First-principles data

Calculations on a Vac(Mn)^{0} center in manganese bromide (P6_3mc, no. 186) (24-atom cell, Br-rich growth conditions) with rev-vdW-DF2 yield a formation energy of -1.15 eV.

Calculations on ordered Ge2.5Si4.5C (Pmm2, no. 25) with LDA yield a D(E) averaged from about 0.4 eV below to about 0.4 eV above E_F of 0.057 states/eV per atom.

Calculations on a neutral Ag vacancy (site 3 of 3) in Ag6TaNbS8 (P-4m2) (32-atom cell, from the pure elements) with PBEsol yield a formation energy of 1.07 eV.

Calculations on Mn substituting for Cd (site 2 of 3) in Cd3HgS4 (Pm) (1 in 12) with HSE06 yield a computed widest DOS gap near the Fermi level E_F of 1.626 eV, a computed highest occupied to lowest unoccupied eigenvalue gap of 1.626 eV, a total spin moment m_s of the cell of 5 μB and a max. atomic spin moment m_s of 4.495 μB.

Calculations on Co2Pt2Ni7 (C2/m) with PBEsol yield a polycrystalline longitudinal sound velocity of 5.552 km s⁻¹, a v_t (polycrystal) of 2.901 km s⁻¹ and a θ_D^el of 430.0 K.

With rVV10+SOC, we obtain for CoNiZn2 (Fm-3m, no. 225) a D(E) averaged from about 0.2 eV below to about 0.2 eV above E_F of 0.559 states/eV per atom.

With PBEsol+SOC, we obtain for a Vac(S)^{0} center (next to 1 Al, 2 Cr and 1 Zn) in ZnCrAlS4 (Imma, no. 74) (28 atoms per supercell) a total spin moment m_s of the cell of 12 μB, a max. atomic spin moment m_s of 2.928 μB and a magnitude of the largest atomic orbital magnetic moment of 0.022 μB.

Calculations on Mn2Fe4CoNi2Pd3 (Pmm2, no. 25) with HSE06 yield a computed band-gap energy of 0.00 eV.

With PET-OMat-S (machine-learned potential), we obtain for Ti2As (I4/mmm, no. 139) a mean atomic volume of 16.1 Å³/atom.

With PET-OMat-S (machine-learned potential), we obtain for the (110) surface of Co3Ni2Si5 (P4/mmm, no. 123) (t_film = 7.9 Å) a surface energy σ of 0.73 J m⁻².

Calculations on Pt8Ga (I4/mmm, no. 139) with r2SCAN yield an a of 8.309 Å, a c of 3.942 Å, a volumetric mass density of 19.90 g/cm^3, a mean nearest-neighbour distance of 2.728 Å and a closest atom–atom distance of 2.714 Å.

Calculations on the (010) surface of CuGeNO (Pmc2_1, no. 26) (t_film = 20.2 Å) with HSE06 yield a valence band maximum below the vacuum level of 6.18 eV.